DFT results

- (3-dimethylaminopropyl)dimethylindium adsorbed on bare Cu(111), molecular adsorption, coverage 1.14 nm⁻²: vdW-DF2 (remark: the same calculation in r2SCAN+rVV10 missed its lab check; partly dissociated, with a bond stretched by over 18%; at best metastable, as a reacted form is lower in r2SCAN+rVV10) E_ads (negative for stable adsorption) -0.59 eV
- adsorbed AlI3 on Mo(111): r2SCAN+rVV10//rev-vdW-DF2 (remark: the same calculation in rev-vdW-DF2 missed its lab check) adsorption energy (negative values indicate binding) -5.09 eV, formation energy referenced to solid Al and gas-phase HI and H2 -7.93 eV
- SiH3CH3 adsorbed on Si-terminated IrSi(011) (axes b < a < c): RPBE//rev-vdW-DF2 (remark: the same calculation in rev-vdW-DF2 missed its lab check) adsorption energy (negative values indicate binding) 0.14 eV, formation energy taking CH4(g), SiH4(g) and H2(g) as reference states 0.46 eV
- NH2 on a Si0.5Ge0.5(100) slab with Si-bound OH and Ge-bound H on each dimer, on alternating sides of the row, molecular adsorption, coverage 0.82 nm⁻²: RPBE-D3//r2SCAN+rVV10 (remark: not checked against measurements; one random arrangement of the alloy; at best metastable, as a reacted form is lower in r2SCAN+rVV10; a bond of the surface opens) E_ads (negative for stable adsorption) -2.03 eV
- CH3COOH adsorbed on clean Cu2O(111), molecular adsorption, coverage 0.81 nm⁻²: RPBE-D3//r2SCAN+rVV10 E_ads (negative for stable adsorption) -1.35 eV
- SiMe4 adsorbed on amorphous SiO2 with 4.1 Si-CH3 per nm², coverage 0.69 per nm², intact: rev-vdW-DF2//r2SCAN+rVV10 (remark: not checked against measurements; one small patch, and a learned potential made the glass) E_ads (negative for stable adsorption) -0.35 eV
- SiF2 adsorbed on Si-terminated C54-TiSi2(111) precovered with 17.6 Si per nm², 1.36 nm² cell: optB88-vdW//rev-vdW-DF2 (remark: the same calculation in rev-vdW-DF2 missed its lab check on clean surfaces; the surface itself rearranges; the layer rearranges into a lower form than its reference; the layer has a lower arrangement that the search missed; the search may have missed a lower arrangement of the layer) adsorption energy (negative values indicate binding) -2.75 eV, weakening of adsorption relative to the clean surface (positive if weaker) -1.14 eV
- TiCl4/AlN(10-10)-(OH,H) with one OH on every top Al and one H on every top N, molecular adsorption, coverage 1.08 nm⁻²: rev-vdW-DF2//r2SCAN+rVV10 (remark: not checked against measurements; the surface is metastable, as it has a lower form) E_ads (negative for stable adsorption) -1.38 eV
- atomic F adsorbed on Ru(0001) precovered with 15.7 Si per nm², 1.02 nm² cell: r2SCAN+rVV10//rev-vdW-DF2 (remark: the same calculation in rev-vdW-DF2 missed its lab check on clean surfaces; the layer is metastable) adsorption energy (negative values indicate binding) -5.03 eV, weakening of adsorption relative to the clean surface (positive if weaker) -0.81 eV
- CoCp(CO)2 adsorbed on bare monoclinic HfO2(-111), molecular adsorption, coverage 0.76 nm⁻²: ωB97M-V//r2SCAN+rVV10 (remark: not checked against measurements) E_ads (negative for stable adsorption) -1.50 eV
- SiHMe3 adsorbed on Si(100)-(2×1), with one Cl on each dimer atom, molecular adsorption, coverage 0.85 nm⁻²: ωB97M-V//r2SCAN+rVV10 (remark: not checked against measurements) E_ads (negative for stable adsorption) -0.31 eV
- methanol adsorbed on clean MgO(100), molecular adsorption, coverage 0.71 nm⁻²: r2SCAN+rVV10 E_ads (negative for stable adsorption) -0.73 eV
- acetylacetone (enol) adsorbed on bare β-Si3N4(0001), molecular adsorption, coverage 0.67 nm⁻²: r2SCAN+rVV10 (remark: not checked against measurements; the surface is metastable, as it has a lower form; at best metastable, as a reacted form is lower in r2SCAN+rVV10) E_ads (negative for stable adsorption) -3.88 eV
- EtI adsorbed on TiN(111), with a full layer of O in the places of the next N, molecular adsorption, coverage 1.08 nm⁻²: r2SCAN+rVV10 (remark: not checked against measurements; an idealized termination) E_ads (negative for stable adsorption) -0.39 eV
- SiH3Cl on Co/Si-terminated CoSi(100): optB88-vdW//rev-vdW-DF2 (remark: the same calculation in rev-vdW-DF2 missed its lab check) adsorption energy (negative values indicate binding) -1.49 eV, formation energy taking SiH4(g), HCl(g) and H2(g) as reference states -2.28 eV
- adsorbed CF2 on rutile TiO2(110) after fluorination to 5.2 terminal plus 5.2 bridging F per nm², molecular adsorption, coverage 0.87 nm⁻²: rev-vdW-DF2//r2SCAN+rVV10 (remark: not checked against measurements; depends on the slab's thickness; the surface is metastable, as it has a lower form; at best metastable, as a reacted form is lower in r2SCAN+rVV10) E_ads (negative for stable adsorption) -0.17 eV